Computed values

A freestanding sheet of ordered Zr₀.₅Ti₀.₅I₂ (space group Cm) (1 monolayer) was studied in HSE06+D3, where its cleavage energy Ecl equals 0.20 J/m².
Tl₂HgSiSe₄ (space group I-42m) was studied in PBEsol, where its cell volume per atom equals 26.2 Å³/atom.
In4Ga4SeSTe6 (space group Pm) was studied in OFR2, where its average DOS within approximately ±0.4 eV of the Fermi level equals 0.391 states/eV per atom.
Within HSE06, the (110) facet of SrCd₂ (space group Imma) (t_film = 8.5 Å) is found to have a workfunction of 3.01 eV.